Calculated properties

Heusler GaZrNi2 (space group Fm-3m, #225)
functional: r²SCAN
nickel phonon band centre: 126 cm-1
zirconium phonon band centre: 178 cm-1
gallium phonon band centre: 160 cm-1

AlZr3C2 MAX phase
functional: r²SCAN
zirconium phonon band centre: 208 cm-1
aluminum phonon band centre: 174 cm-1
carbon phonon band centre: 542 cm-1